Simulation summary

r²SCAN run on monoclinic Cu3AsSeS3 [Cm] finished: formation energy per atom = -0.26 eV per atom